First-principles data

Crystal; System; Method; Remark; Result
HfO₂ (polar orthorhombic Pca2₁) doped with Ba on 3.12% of the cation sublattice and charge-balanced by vacancies on 1.56% of O sites; unstressed, one Hf₃₁BaO₆₃ SQS, +P to −P along the lowest unconstrained path located, 32 f.u. switched; HSE06 on r2SCAN+rVV10 geometries; -; computed band gap (at the transition state) 5.49 eV
anatase-type TiO₂ containing 1 oxygen vacancy and 1 Ti-site Ba for every 12 formula units; lowest-energy configuration found, zero stress, space group P1; DD-PBE0 on r2SCAN+rVV10 geometries; "not checked against measurements; the anatase cell is partly reconstructed"; computed band gap 4.18 eV
polar orthorhombic (Pca21) Hf0.5Zr0.5O2 with Gd on 6.25% of the cation sites and compensating vacancies on 1.56% of the O sites; (111) film at +3% biaxial strain, one quasi-random Hf15Zr15Gd2O63 cell, lowest unconstrained path found for polarization reversal in 32 formula units; HSE06 on r2SCAN+rVV10 geometries; 4f levels left out; computed band gap (at the transition state) 5.03 eV
zinc blende Al0.67Sc0.33N with B on 4.17% of the cation sites; stress-free, one quasi-random Al30Sc16B2N48 cell; r²SCAN; the same calculation in HSE06 missed its lab check; computed band gap (counting any defect levels) 3.09 eV
layered hexagonal Al₀.₇₅Sc₀.₂₅N (layers constrained to be planar) doped with 6.25% Ca on the cation sublattice and charge-compensated by 2.08% vacancies on the N sublattice; 0 GPa, Al₃₃Sc₁₂Ca₃N₄₇ quasirandom supercell, single configuration; HSE06 on r2SCAN+rVV10 geometries; this method missed its lab check; computed band gap (counting any defect levels) 2.41 eV
HfO₂ (polar orthorhombic Pca2₁) doped with Mg on 3.12% of the cation sublattice and charge-balanced by vacancies on 1.56% of O sites; (111) film, εxx = εyy = -3%, single SQS cell (Hf₃₁MgO₆₃); LDA; not checked against measurements; computed band gap (counting any defect levels) 3.75 eV
4H hexagonal NaNbO3; stress-free, space group Cc; HSE06 on r2SCAN+rVV10 geometries; "not checked against measurements; functionals give different forms of the 4H hexagonal cell; the 4H hexagonal cell's phonons weren't tested"; computed band gap 4.33 eV
polar orthorhombic (Pca21) ZrO2 with Al on 18.8% of the cation sites and compensating vacancies on 4.69% of the O sites; stress-free, one quasi-random Zr26Al6O61 cell; HSE; "not checked against measurements; the polar phase is strongly distorted"; computed band gap (counting any defect levels) 5.22 eV
monoclinic (P21/c) ZrO2 with Sn on 6.25% of the cation sites; stress-free, one quasi-random Zr30Sn2O64 cell; HSE; not checked against measurements; computed band gap (counting any defect levels) 5.14 eV
Sc-substituted Pbca Hf₀.₅Zr₀.₅O₂ (antipolar orthorhombic), Sc/(all cations) = 6.25%, compensating O vacancy site fraction = 1.56%; 0 GPa, Hf₁₅Zr₁₅Sc₂O₆₃ quasirandom supercell, single configuration; GGA-PBEsol; not checked against measurements; computed band gap (counting any defect levels) 3.58 eV
Ti-substituted ZrO₂ (monoclinic, P21/c) with a Ti cation fraction of 6.25%; in-plane lattice fixed to the polar phase's (001) plane at -3% biaxial strain, most stable orientation of this phase, one Zr₃₀Ti₂O₆₄ special quasirandom structure; HSE06 on r2SCAN+rVV10 geometries; not checked against measurements; computed band gap (counting any defect levels) 4.82 eV
AbA CaC AcA CbC BcB polytype of 5-layer WSe₂; anion positions in capital letters, lowest atomic plane first; HSE06 on r2SCAN+rVV10 geometries; not checked against measurements; computed band gap 1.62 eV
lanthanum and niobium co-doped HfO₂, antipolar orthorhombic phase (Pbca), at 6.25% and 6.25% of cation sites, respectively; 0 GPa, Hf₂₈La₂Nb₂O₆₄ quasirandom supercell, single configuration; r²SCAN; not checked against measurements; computed band gap (counting any defect levels) 3.43 eV
2L MoS₂ (3R, AbA/BcB); in-plane lattice strained -2% along both axes, site letters run upward, cations lowercase and anions uppercase; rev-vdW-DF2; not checked against measurements; computed band gap 1.40 eV
ZrO₂ (polar orthorhombic Pca2₁) doped with Gd on 6.25% of the cation sublattice and charge-balanced by vacancies on 1.56% of O sites; (001) thin film, in-plane biaxial strain -3%, one Zr₃₀Gd₂O₆₃ quasirandom supercell, homogeneous ferroelectric switching with the path passing through the tetragonal polymorph; HSE06 on r2SCAN+rVV10 geometries; 4f levels left out; computed band gap (at the transition state) 5.28 eV
TiO₂ (rutile); (111) epi layer, imposed strain = 25% of the fully clamped value on RuO₂, sp. gr. C2/m; r2SCAN+rVV10; "not checked against measurements; its symmetry isn't settled"; computed band gap 2.21 eV
wurtzite-type AlN with lutetium substituted on 16.7% of the cation sites; (0001) film, εxx = εyy = +3%, single SQS cell (Al₄₀Lu₈N₄₈), lowest unconstrained switching pathway found, 48 f.u. switched; HSE06 on r2SCAN+rVV10 geometries; -; computed band gap (at the transition state) 4.05 eV
rutile TiO₂ codoped with 1 Y_Ti and 1 Ta_Ti per 16 f.u.; minimum-energy configuration among those examined, no residual stress, sp. gr. Cm; r2SCAN+rVV10; "not checked against measurements; the rutile cell can't hold a distortion that may lower it"; computed band gap 2.20 eV
wurtzite GaN with Ca on 25% of the cation sites and Ta on 12.5% of the cation sites; stress-free, one quasi-random Ga30Ca12Ta6N48 cell, uniform polarization reversal through the layered hexagonal structure; HSE06 on r2SCAN+rVV10 geometries; -; computed band gap (at the transition state) 2.34 eV
ZrO₂ (polar orthorhombic Pca2₁) doped with Mg on 3.12% of the cation sublattice and charge-balanced by vacancies on 1.56% of O sites; in-plane lattice fixed to the polar phase's (001) plane at +2% biaxial strain, most stable orientation of this phase, one Zr₃₁MgO₆₃ special quasirandom structure; HSE06 on r2SCAN+rVV10 geometries; not checked against measurements; computed band gap (counting any defect levels) 5.18 eV
vacancy-compensated Gd-doped HfO₂ (monoclinic, P21/c) with 6.25% Gd on cation sites and 1.56% vacancies on O sites; in-plane lattice fixed to the polar phase's (111) plane at +2% biaxial strain, most stable orientation of this phase, one Hf₃₀Gd₂O₆₃ special quasirandom structure; LDA; "not checked against measurements; 4f levels left out"; computed band gap (counting any defect levels) 3.67 eV
wurtzite-structure Al₀.₆₇Sc₀.₃₃N containing 2.08 at.% calcium and 2.08 at.% hafnium relative to total cations; zero external stress, single Al₃₀Sc₁₆HfCaN₄₈ SQS cell, concerted ferroelectric switching via layered hexagonal geometry; HSE06 on r2SCAN+rVV10 geometries; -; computed band gap (at the transition state) 2.89 eV
Dy-doped tetragonal (P42/nmc) HfO₂ with Dy on 18.8% of cation sites and compensating vacancies on 4.69% of O sites; 0 GPa, Hf₂₆Dy₆O₆₁ quasirandom supercell, single configuration; HSE06 on r2SCAN+rVV10 geometries; "not checked against measurements; the tetragonal cell is distorted, and is tetragonal only on average; nearer to cubic than to tetragonal; 4f levels left out"; computed band gap (counting any defect levels) 5.84 eV
HfO₂ in the antipolar Pbca structure with a cation-site Ce doping level of 6.25%; in-plane lattice fixed to the polar phase's (111) plane at -1% biaxial strain, most stable orientation of this phase, one Hf₃₀Ce₂O₆₄ special quasirandom structure; r2SCAN+rVV10; not checked against measurements; computed band gap (counting any defect levels) 2.59 eV
(21-30)-plane 180° domain wall of wz-ZnS; kinked IDB*, kink spacing 2½ cells, migrating by kink motion, -4% biaxial strain perpendicular to the polar axis; r2SCAN+rVV10; "not checked against measurements; small changes of the gap are unreliable"; "computed band gap (of a single domain, on the supercell's k-mesh) 2.67 eV; computed band gap (with the walls, on the supercell's k-mesh) 2.74 eV; valence band edge relative to a single domain's 0.01 eV; conduction band edge relative to a single domain's 0.08 eV"
wurtzite-structure AlN containing 8.33 at.% lithium and 8.33 at.% tantalum relative to total cations; 0 GPa, Al₄₀Li₄Ta₄N₄₈ quasirandom supercell, single configuration; r2SCAN+rVV10; the same calculation in HSE06 missed its lab check; computed band gap (counting any defect levels) 1.12 eV
Hf₀.₅Zr₀.₅O₂:Y,Gd (P21/c monoclinic), Y on 6.25% and Gd on 6.25% of cation sites, compensating vacancies on 3.12% of O sites; 0 GPa, Hf₁₄Zr₁₄Y₂Gd₂O₆₂ quasirandom supercell, single configuration; HSE; "not checked against measurements; 4f levels left out"; computed band gap (counting any defect levels) 5.23 eV
ZrO₂ (polar orthorhombic Pca2₁) doped with La on 12.5% of the cation sublattice and charge-balanced by vacancies on 3.12% of O sites; 0 GPa, Zr₂₈La₄O₆₂ quasirandom supercell, single configuration; HSE06 on r2SCAN+rVV10 geometries; "not checked against measurements; the polar phase is strongly distorted"; computed band gap (counting any defect levels) 5.16 eV
tetragonal (P42/nmc) HfO2 with Gd on 3.12% of the cation sites, Sc on 3.12% of the cation sites and compensating vacancies on 1.56% of the O sites; stress-free, one quasi-random Hf30GdScO63 cell; HSE; "not checked against measurements; the tetragonal cell is distorted, and is tetragonal only on average; 4f levels left out"; computed band gap (counting any defect levels) 5.95 eV
BaZrO₃ (perovskite); film orientation: (001), biaxial strain: -1%, SG: I4/mcm; GGA-PBEsol; not checked against measurements; computed band gap 3.27 eV
perovskite-phase SrTiO₃ with 1 aluminum and 1 tantalum co-substituted for titanium in every 4 formula units; lowest-energy arrangement identified, zero stress, space group P4/m; HSE06 on r2SCAN+rVV10 geometries; not checked against measurements; computed band gap 3.26 eV
wurtzite-type ZnO with beryllium substituted on 8.33% of the cation sites; (0001) film, εxx = εyy = -2%, single SQS cell (Zn₄₄Be₄O₄₈); r²SCAN; the same calculation in HSE06 missed its lab check; computed band gap (counting any defect levels) 1.49 eV